[r²SCAN+rVV10 shifted to the HSE06 gap] orthorhombic C₆H₄N₄S (space group Pbcn, no. 60): onset of direct absorption at 1 per μm = 3.17 eV, calculated onset above band gap = 0.13 eV, onset of direct absorption at 10 per μm = 3.43 eV, direct absorption at 589 nm = 0.00 per μm, efficiency of an ideal solar cell 0.5 μm thick by direct absorption = 3.2 %
[r²SCAN shifted to the HSE06 gap] BaNb2V2O11 (space group R-3m): onset of direct absorption at 1 per μm = 3.94 eV, calculated onset above band gap = 0.36 eV, onset of direct absorption at 10 per μm = 4.34 eV, direct absorption at 589 nm = 0.00 per μm, efficiency of an ideal solar cell 0.5 μm thick by direct absorption = 0.2 %
[r²SCAN shifted to the HSE06 gap] CdGe2O5 (space group P-1): onset of direct absorption at 1 per μm = 4.08 eV, calculated onset above band gap = 0.47 eV, onset of direct absorption at 10 per μm = 5.29 eV, direct absorption at 589 nm = 0.00 per μm, efficiency of an ideal solar cell 0.5 μm thick by direct absorption = 0.0 %
[r²SCAN+U shifted to the HSE06 gap] rhombohedral MgNiFe₄O₈ (space group R3m, no. 160): onset of direct absorption at 1 per μm = 3.49 eV, calculated onset above band gap = 0.77 eV, onset of direct absorption at 10 per μm = 3.72 eV, direct absorption at 589 nm = 0.00 per μm, efficiency of an ideal solar cell 0.5 μm thick by direct absorption = 1.0 %